Ga$_{2}$Se$_{2}$S$_{3}$ [Cm, No. 8] by SCAN (remark: doubtful: it includes the strain energy of another functional's geometry) → energy of mixing ΔE$_{mix}$ (reference states: Ga$_{2}$Se$_{5}$ and Ga$_{2}$S$_{5}$, both in space group I4/m) -64.23 meV atom⁻¹